First-principles data

r2SCAN + dilute-defect thermodynamics predicts that Cu2Al3 (space group P-3m1) (0.2 at.% excess Al) (remark: this method missed its lab check on diffusion in compounds) has an effective activation energy at 300 °C of diffusion by the Al vacancy, formation plus migration (in the basal plane) of 1.38 eV, an effective activation energy at 300 °C of diffusion by the Al interstitial, formation plus migration (in the basal plane) of 2.02 eV and an effective activation energy at 300 °C of diffusion by the Cu interstitial, formation plus migration (in the basal plane) of 1.86 eV.
RPBE + dilute-defect thermodynamics predicts that Al2Sc (space group Fd-3m) (0.2 at.% excess Sc) (remark: the same calculation in r2SCAN missed its lab check on diffusion in compounds) has an effective activation energy at 300 °C of diffusion by the Al vacancy, formation plus migration of 1.42 eV, an effective activation energy at 300 °C of diffusion by the Sc vacancy, formation plus migration of 3.58 eV, an effective activation energy at 300 °C of diffusion by the Al antisite-vacancy pair, formation plus migration of 6.60 eV, an effective activation energy at 300 °C of diffusion by the Sc antisite-vacancy pair, formation plus migration of 1.45 eV and an effective activation energy at 300 °C of diffusion by the divacancy, formation plus migration of 4.24 eV.
r2SCAN + dilute-defect thermodynamics predicts that Al3Li (space group Pm-3m) (0.2 at.% excess Al) (remark: this method missed its lab check on diffusion in compounds) has an effective activation energy at 300 °C of diffusion by the Al vacancy, formation plus migration of 1.68 eV, an effective activation energy at 300 °C of diffusion by the Al antisite-vacancy pair, formation plus migration of 2.02 eV, an effective activation energy at 300 °C of diffusion by the Li antisite-vacancy pair, formation plus migration of 2.03 eV, an effective activation energy at 300 °C of diffusion by the divacancy, formation plus migration of 2.04 eV, an effective activation energy at 300 °C of diffusion by the Al interstitial, formation plus migration of 2.46 eV and an effective activation energy at 300 °C of diffusion by the Li interstitial, formation plus migration of 2.44 eV.
RPBE + dilute-defect thermodynamics gives Pt2Al3 (space group P-3m1) (0.2 at.% excess Al) (remark: the same calculation in r2SCAN missed its lab check on diffusion in compounds) an effective activation energy at 300 °C of diffusion by the Al vacancy, formation plus migration (in the basal plane) of 3.20 eV, an effective activation energy at 300 °C of diffusion by the Pt vacancy, formation plus migration (in the basal plane) of 2.77 eV, an effective activation energy at 300 °C of diffusion by the Pt antisite-vacancy pair, formation plus migration (in the basal plane) of 7.05 eV, an effective activation energy at 300 °C of diffusion by the Al interstitial, formation plus migration (in the basal plane) of 1.65 eV and an effective activation energy at 300 °C of diffusion by the Pt interstitial, formation plus migration (in the basal plane) of 4.31 eV.
PBEsol + dilute-defect thermodynamics predicts that Al5W (space group P6322) (0.2 at.% excess Al) (remark: the same calculation in r2SCAN missed its lab check on diffusion in compounds) has an effective activation energy at 300 °C of diffusion by the Al vacancy, formation plus migration (along c) of 2.43 eV, an effective activation energy at 300 °C of diffusion by the Al antisite-vacancy pair, formation plus migration (along c) of 4.99 eV and an effective activation energy at 300 °C of diffusion by the Al interstitial, formation plus migration (along c) of 4.36 eV.
RPBE + dilute-defect thermodynamics predicts that AuAl2 (space group Fm-3m) (0.2 at.% excess Au) (remark: the same calculation in r2SCAN missed its lab check on diffusion in compounds) has an effective activation energy at 300 °C of diffusion by the Al vacancy, formation plus migration of 1.73 eV, an effective activation energy at 300 °C of diffusion by the Au vacancy, formation plus migration of 4.10 eV, an effective activation energy at 300 °C of diffusion by the Al antisite-vacancy pair, formation plus migration of 6.05 eV, an effective activation energy at 300 °C of diffusion by the Au antisite-vacancy pair, formation plus migration of 1.54 eV, an effective activation energy at 300 °C of diffusion by the Al interstitial, formation plus migration of 2.72 eV and an effective activation energy at 300 °C of diffusion by the Au interstitial, formation plus migration of 1.66 eV.
PBEsol + dilute-defect thermodynamics predicts that Al2Lu (space group Fd-3m) (0.2 at.% excess Al) (remark: the same calculation in r2SCAN missed its lab check on diffusion in compounds) has an effective activation energy at 300 °C of diffusion by the Al vacancy, formation plus migration of 2.81 eV, an effective activation energy at 300 °C of diffusion by the Lu vacancy, formation plus migration of 1.90 eV, an effective activation energy at 300 °C of diffusion by the Al antisite-vacancy pair, formation plus migration of 2.28 eV, an effective activation energy at 300 °C of diffusion by the Lu antisite-vacancy pair, formation plus migration of 5.85 eV, an effective activation energy at 300 °C of diffusion by the divacancy, formation plus migration of 3.60 eV and an effective activation energy at 300 °C of diffusion by the Al interstitial, formation plus migration of 3.51 eV.
RPBE + dilute-defect thermodynamics predicts that AuAl (space group P21/m) (0.2 at.% excess Al, cell with β = 92°) (remark: the same calculation in r2SCAN missed its lab check on diffusion in compounds) has an effective activation energy at 300 °C of diffusion by the Al vacancy, formation plus migration (across (001)) of 1.83 eV and an effective activation energy at 300 °C of diffusion by the Au interstitial, formation plus migration (across (001)) of 2.86 eV.